First-principles data

Task: estimate the r2SCAN on r2SCAN+rVV10 geometries result for a surface Ru atom (bonded to 9 Ru, and to O of the adsorbate; 1.2 Å below the adsorbate-free surface's top heavy atom) beside intact adsorbed MeCHO on Ru(0001)-(2×2) with 0.25 ML of O in hcp sites (coverage 0.99 per nm²).
Answer: Bader charge on Ru in the ground state 0.17 e and final-state Bader charge of Ru, including the core-hole charge -0.13 e

Q: What does r2SCAN on r2SCAN+rVV10 geometries give for a surface Ru atom (bonded to 6 Al and 4 Ru, and to Cl of the adsorbate; 0.1 Å above the adsorbate-free surface's top heavy atom; one of 2 alike) beside intact adsorbed SiMeCl3 on pristine RuAl(110) (coverage 1.00 per nm²) (remark: at best metastable, as a reacted form is lower)?
A: The Bader charge on Ru in the ground state is -1.65 e and the final-state Bader charge of Ru, including the core-hole charge is -1.48 e.

Task: estimate the r2SCAN meta-GGA result for an excess Ru atom in borophosphosilicate glass with B/Si = 3/14 and P/Si = 2/14 (charge 0, mean over cells) (remark: the glass is a bond-switching model).
Answer: Bader charge of Ru at the transition state of migration 0.32 e, total magnetic moment at the transition state of migration 2 μB, Ru nearest-neighbor distance at the top of the migration barrier 2.09 Å and strain energy of the glass at the transition state of migration 1.24 eV

Q: What does r2SCAN+rVV10 give for one Ru atom on free-standing monolayer h-BN with a four-atom hole (one N and its three neighbours) whose 6 rim atoms each carry one H (where it lands)?
A: The QB(Ru) is 0.21 e, the atomic moment of ruthenium by Hirshfeld analysis is 1.85 μB, the total spin moment of the cell is 2 μB, the shortest Ru-B distance is 2.23 Å and the shortest Ru-N distance is 2.34 Å.